DFT results

Task: estimate the r2SCAN result for Mn(i) migration in Si (elemental silicon) (q=+1, unpaired electrons: 4).
Answer: migration energy for three-dimensional diffusion 0.62 eV

Q: What does HSE06 give for diffusion of yttrium-site gallium via yttrium vacancies in rhombohedral yttrium oxide fluoride (q=-3)?
A: The Em in the (0 0 1) plane is 3.06 eV and the energy of the highest saddle point for an impurity jump is 2.51 eV.

Task: estimate the r2SCAN+rVV10 on a learned potential's paths result for Sc migration by the interstitial mechanism in Sc2Te3 [Fddd] (charge: 3, path: the easiest).
Answer: activation energy for migration 1.93 eV

Task: estimate the HSE06 result for Ni(i) migration in fluorite-type calcium difluoride (q=+2, unpaired electrons: 2).
Answer: migration barrier in all three dimensions 2.01 eV

Task: estimate the r2SCAN result for diffusion of lanthanum-site aluminum via lanthanum vacancies in hexagonal lanthanum sesquioxide (q=-3) (remark: The lowest form's or the saddle's largest moves, in the smaller cell and then in HSE06, add up to over 0.8 Å, so HSE06's value is less sure; this method missed its lab check).
Answer: Em in the (0 0 1) plane 1.51 eV

Q: What does r2SCAN give for S migration by the interstitial mechanism in InGaZnO4 [P2/m] (ordered crystalline, charge 0)?
A: The ΔEm ([0 1 0] direction) is 0.59 eV, the upper limit on E_mig for (0 0 1) in-plane diffusion is 0.99 eV and the three-dimensional diffusion barrier (upper limit) is 2.42 eV.

Task: estimate the r2SCAN result for Si(i) migration in GaAs (gallium monoarsenide) (q=0).
Answer: migration energy for three-dimensional diffusion 0.75 eV

Task: estimate the r2SCAN on a learned potential's paths result for migration of the oxygen vacancy in GaNbO4 (gallium orthoniobate) [C2/m, no. 12] (ion charge: -2, path: the easiest).
Answer: activation energy for migration 0.77 eV

Q: What does HSE06 give for H(i) migration in anatase titanium(IV) oxide (q=+1) (remark: this method missed its lab check)?
A: The Em in the (0 0 1) plane is 0.49 eV.

Task: estimate the r2SCAN result for F(i) migration in zinc-blende boron monoarsenide (q=+1) (remark: At the lowest form or the saddle a carrier is only weakly bound, and spreads over much of the supercell; The program warned of excitonic_instability at the lowest form or on the highest hop, so an electronic state may not be the lowest).
Answer: migration barrier in all three dimensions 1.92 eV

Task: estimate the RPA+ on r2SCAN's orbitals result for Co(i) migration in AlN (aluminium nitride) (q=+1, unpaired electrons: 2) (remark: this method missed its lab check).
Answer: Em in the (0 0 1) plane 1.64 eV

Q: What does RPA+ on HSE06's orbitals give for P(i) migration in GaN (gallium mononitride) (q=-1) (remark: In r2SCAN a form with the displaced host atom further from the guest, or the host further rearranged, lies up to 0.5 eV below the lowest compact form; In earlier runs, with structures that HSE06 relaxed itself, its barrier was 1.66 eV, so r2SCAN's may not suit this or the later methods; this method missed its lab check)?
A: The Em in the (0 0 1) plane is 1.27 eV.

Task: estimate the HSE06 result for K(i) migration in ordered zinc-blende In0.5Ga0.5As (q=+1).
Answer: migration energy for three-dimensional diffusion 1.03 eV

Task: estimate the RPA+ on HSE06's orbitals result for Co(i) migration in monoclinic hafnium(IV) oxide (q=0, unpaired electrons: 1) (remark: this method missed its lab check).
Answer: Em in the (1 0 0) plane 2.14 eV

Q: What does r2SCAN give for Ge(i) migration in wurtzite beryllium monoxide (q=0)?
A: The Em in the (0 0 1) plane is 0.87 eV and the three-dimensional diffusion barrier (upper limit) is 1.00 eV.

Task: estimate the HSE06 on a learned potential's paths result for Sc migration by the interstitial mechanism in ScSb3Te6 [R-3m] (charge: 3, path: the easiest).
Answer: activation energy for migration 0.99 eV